First-principles data

r2SCAN meta-GGA predicts that PdAgZnIn (F-43m) has a lattice constant a of 6.427 Å, a D_calc of 9.869 g/cm3 and a mean nearest-neighbour distance of 2.783 Å.